DFT results

Task: estimate the CCSD(T)//ωB97X-D3(BJ) result for the vapor-phase elimination of atomic Br from GeOBr2 to give GeOBr (remark: not checked against measurements).
Answer: D_0 2.76 eV

Task: estimate the scalar-relativistic r²SCAN result for an isolated Be⁰–Ne⁰ atom pair (putative electronic ground state).
Answer: energy of the highest occupied orbital at an internuclear distance of 0.05 Å -5.00 eV, energy of the highest occupied orbital at an internuclear distance of 0.07 Å -5.03 eV, energy of the highest occupied orbital at an internuclear distance of 0.1 Å -5.24 eV, energy of the highest occupied orbital at an internuclear distance of 0.125 Å -4.96 eV, energy of the highest occupied orbital at an internuclear distance of 0.15 Å -4.65 eV and energy of the highest occupied orbital at an internuclear distance of 0.2 Å -3.85 eV

Task: estimate the DD-RSH-CAM result for an iridium substitutional on germanium in α-GeTe (space group R3m) (remark: spin-orbit coupling matters here, and is left out; less sure for a partly filled d or f shell; this method missed its lab check).
Answer: transition level ε(+/3−) measured from the VBM 0.23 eV and transition level ε(+/3−) measured down from the CBM 0.32 eV

Q: What does PW6B95-D3(BJ)//ωB97X-D3(BJ) give for the gas-phase reaction WOCl4 + HI → WOCl3I + HCl (remark: the same calculation in ωB97M-V missed its lab check on transition metals' reaction enthalpies)?
A: The 298 K reaction enthalpy is 5.5 kJ/mol.

Task: estimate the r²SCAN+rVV10 result for the clean p(2×2)-reconstructed Ge(100) surface with asymmetric (buckled) dimers after uptake of 12.5 O atoms/nm² (1.28 nm² surface cell) (remark: a rebuilt layer, which a real surface needn't reach; this method missed its lab check on level shifts).
Answer: valence band maximum of the slab relative to vacuum -5.15 eV and E_LUMO − E_vac of the slab -3.77 eV

Task: estimate the DD-PBE0 result for interstitial F in amorphous In-Ga oxide (In:Ga = 2:1) (at a site where it rests at charge -1 as a fluoride ion, with F bonded to Ga at 1.93 Å, In at 2.18 Å, In at 2.48 Å, Fermi level at the conduction band minimum, against ½F2) (remark: a learned potential made the glass; not checked against measurements; one site in one model; includes a lasting rearrangement of the glass).
Answer: formation energy in charge state -1 -2.99 eV

Q: What does r²SCAN with semicore states give for an O atom (bonded to 4 In at 2.09 to 2.35 Å) in amorphous In2O3 (defect-free, quenched sample 3) (remark: such values missed their lab check; a learned potential made the glass)?
A: The ¹⁷O quadrupolar coupling constant C_Q is -3.66 MHz.

Task: estimate the B3LYP-D4/C-PCM with no outer waters result for aqueous [Ru(C7H3NO4)(H2O)3]⁺ (distorted octahedral, doublet, ligand bound by 2 carboxyl O and 1 ring N; ligand, in any protonation state: dipicolinate).
Answer: harmonic wavenumber of the highest-frequency mode 3793 cm^-1

Q: What does LAK on r²SCAN+rVV10 geometries give for 2H-stacked MoS2 (P63/mmc) in which arsenic substitutes for 2.08% of the sulfur atoms (impurity density 7.7×10²⁰ cm⁻³) (layered bulk, neutral dopants in a periodic supercell, undoped r2SCAN+rVV10 lattice parameters, without SOC) (remark: not checked against measurements)?
A: The E_V − E_F is 0.366 eV and the E_C − E_F is 1.382 eV.

Q: What does r²SCAN+rVV10 give for AlN (wurtzite), Sc content 25% of cation sites ((0001) growth plane, -1% biaxial strain, disorder represented by a single quasi-random Al36Sc12N48 supercell)?
A: The average effective coordination number of Al is 4.0, the mean bond distance of Al to its bonded neighbours is 1.894 Å, the average effective coordination number of Sc is 4.0, the mean bond distance of Sc to its bonded neighbours is 2.062 Å, the average effective coordination number of N is 3.8 and the mean bond distance of N to its bonded neighbours is 1.922 Å.

Task: estimate the hybrid DFT (HSE06) result for interstitial Mn in diamond cubic Si (space group Fd-3m) (charge 0, spin 3/2, about C3v symmetry, nucleus: Mn with 10 Si at 2.42 to 2.79 Å, part of the defect and with the most spin) (remark: not checked against measurements).
Answer: ⁵⁵Mn quadrupole coupling constant C_Q 21.1 MHz and electric field gradient asymmetry parameter 0.00

Q: What does DFT (r2SCAN) give for an In atom (with a share of the trapped electrons; neighbours O at 2.13, 2.23, 2.26 and 2.34 Å; nearest metal In at 2.85 Å; 2.78 Å from the defect) at interstitial H (charge -1; as a hydroxyl; nearest metals Zn at 2.6 Å, Ga at 2.6 Å, In at 2.8 Å, Ga at 2.9 Å and Zn at 3.3 Å) in amorphous In-Ga-Zn oxide (In:Ga:Zn = 3:2:1) (remark: such values missed their lab check, which had only other elements; a learned potential made the glass; metals trap two of the electrons, and in HSE06 such forms are almost never as stable as charge +1; includes a lasting rearrangement of the glass)?
A: The ¹¹⁵In quadrupole coupling C_Q (eQV_zz/h) is -266 MHz and the quadrupolar asymmetry parameter η_Q is 0.08.

Task: estimate the transition-state theory on HSE06-D3(BJ)//r²SCAN+rVV10 result for the reaction O-H* + WCl5 → O-WCl4* + HCl at a full inhibitor layer of (dimethylamino)trimethylsilane (bound by SiMe3(NMe2) + H* → SiC3H9* + C2H7N; 2.8 per nm²), less one molecule per cell, on amorphous SiO2 with 4.1 OH per nm² (1.45 nm² cell, gas at 10 Pa) (remark: not checked against measurements; one patch of a glass that a learned potential made; the slab has a lower form; with estimated vibrations).
Answer: Arrhenius activation energy for product desorption into the gas phase at 400 °C 0.44 eV and decadic logarithm of the rate constant for release of the gaseous product from the surface in s⁻¹ at 400 °C 12.3

Task: estimate the dielectric-dependent range-separated hybrid r²SCAN result for the vanadium substitutional V_Zr in free-standing ML 1T-ZrSe2 (remark: depends on the cell's size; the defect holds the carrier little better than the perfect sheet does; such values missed their lab check).
Answer: transition level ε(+/0) measured from the VBM -0.08 eV, transition level ε(+/0) measured down from the CBM 1.90 eV and absolute (+1/0) transition level (vacuum level = 0) -6.58 eV

Q: What does PBE0-D3(BJ) give for the gas-phase reaction SbH2(SH) → SbH + H2S?
A: The modulus of the imaginary harmonic frequency of the transition structure is 334 cm^-1, the breaking Sb-H bond length in the transition state is 2.139 Å, the breaking Sb-S bond length in the transition state is 2.671 Å and the forming S-H bond length in the transition state is 1.445 Å.

Task: estimate the ωB97M-V/SMD//B3LYP-D4 result for the aqueous cleavage of the Si-N bond of Si(NH2)F2-NHSiH3 (a cluster model of silicon nitride) by H3PO4 (3 further explicit waters, etchant at 1 mol/L, associative path) (remark: this method missed its lab check).
Answer: electronic energy of the reactant complex relative to the isolated reactants -38.5 kJ/mol, electronic energy ΔE of the first intermediate (an adduct) with the separated reactants as zero -106.9 kJ/mol, relative electronic energy of TS2 (Si–O bond forming, separated reactants = 0) -77.6 kJ/mol, ΔE_elec of INT2 (adduct) vs. separated reactants -99.8 kJ/mol, TS3 electronic energy (H transfer, vs. free reactants) -97.6 kJ/mol and ΔE_elec of the adduct intermediate Int3 vs. separated reactants -143.5 kJ/mol